Simulation summary

At the DFT-PBEsol level, Ta3Hf2N4 (space group P-3m1) shows a ΔEf of -1.39 eV per atom.
According to DFT (r2SCAN), Zn5MgSe6 (space group P-62m) has a ΔEf of -0.77 eV per atom.
According to DFT (r2SCAN), Zr2TiN (space group Immm) has a ΔEf of -1.07 eV per atom.
According to DFT-PBEsol, Al2Co5Ti3 (space group P4/mmm) has a ΔEf of -0.50 eV per atom.
At the DFT (r2SCAN) level, Al2Ag3Sr (space group P6/mmm) shows a ΔEf of -0.23 eV per atom.
According to DFT (r2SCAN), Cd3S2Te (space group P63mc) has a ΔEf of -0.67 eV per atom.
At the RPA@PBEsol level, Ni3Al3Si (space group R-3m) (remark: doubtful: it includes the strain energy of another functional's geometry) shows a ΔEf of -0.44 eV per atom.
At the DFT (LDA) level, MgHg5Se6 (space group R32) shows a ΔEf of -0.26 eV per atom.
At the SCAN level, ZnPt6Nb (space group P4/mmm) (remark: doubtful: it includes the strain energy of another functional's geometry) shows a ΔEf of -0.65 eV per atom.
According to DFT-PBEsol, BeZnSn2As4 (space group I-4) has a ΔEf of -0.15 eV per atom.
According to DFT (r2SCAN), IrCo3Au4Te8 (space group R-3m) has a ΔEf of -0.09 eV per atom.
At the hybrid DFT (HSE06) level, Al2Cu4Co (space group R-3m) (remark: doubtful) shows a ΔEf of -0.10 eV per atom.
According to DFT-PBEsol, PbIrFeMo (space group R3m) has a ΔEf of 0.53 eV per atom.
According to DFT-PBEsol, Zr6NiGa2 (space group P-62m) has a ΔEf of -0.44 eV per atom.
At the PET-OMAD-S+D3(BJ) (machine-learned potential) level, HgAu2GeTe2S2 (space group C2) shows a ΔEf of -0.02 eV per atom.
According to SCAN, MoHfSi (space group Pnma) (remark: doubtful: it includes the strain energy of another functional's geometry) has a ΔEf of -0.70 eV per atom.
According to SevenNet-0 (machine-learned potential), RuMn4Nb5 (space group P4/mmm) has a ΔEf of -0.16 eV per atom.
At the DFT-PBEsol level, Ag6CdGa (space group P4/mmm) shows a ΔEf of -0.05 eV per atom.
According to hybrid DFT (HSE06), Ge2Se5 (space group C2/m) has a ΔEf of -0.03 eV per atom.
According to DFT (r2SCAN), HgZn2Te3 (space group P1) has a ΔEf of -0.30 eV per atom.
According to SCAN+rVV10, Sn3La4 (space group R-3) (remark: doubtful: it includes the strain energy of another functional's geometry) has a ΔEf of -0.89 eV per atom.
According to hybrid DFT (HSE06), CaMgZn2Se4 (space group P1) has a ΔEf of -1.20 eV per atom.
At the hybrid DFT (HSE06) level, ZnBeSeTe (space group R3m) shows a ΔEf of -0.70 eV per atom.
According to MACE-MPA-0 (machine-learned potential), ZrScFe7 (space group Cm) has a ΔEf of -0.14 eV per atom.
At the r2SCAN+SOC level, BiScTe (space group P4/nmm) shows a ΔEf of -0.84 eV per atom.
At the DFT (LDA) level, Cs2PbF6 (space group Fm-3m) (remark: doubtful: it includes the strain energy of another functional's geometry) shows a ΔEf of -2.59 eV per atom.
At the LAK level, ScV2B6 (space group P6/mmm) (P6/mmm order with 42% unlike pairs) (remark: doubtful: it includes the strain energy of another functional's geometry) shows a ΔEf of -0.81 eV per atom.
According to PET-OMAD-S (machine-learned potential), InSc6LaN8 (space group C2/m) has a ΔEf of -1.55 eV per atom.
According to DFT (LDA), Fe3Rh2 (space group P4/mmm) (remark: doubtful: it includes the strain energy of another functional's geometry) has a ΔEf of 0.08 eV per atom.
At the DFT (r2SCAN) level, La2Rh4FeBi3 (space group P-4m2) (remark: not the ground state) shows a ΔEf of -0.52 eV per atom.
At the DFT-PBEsol level, Zr5N4 (space group R-3m) shows a ΔEf of -1.76 eV per atom.
At the DFT (r2SCAN) level, AlGa5Sb3As3 (space group P3m1) shows a ΔEf of -0.31 eV per atom.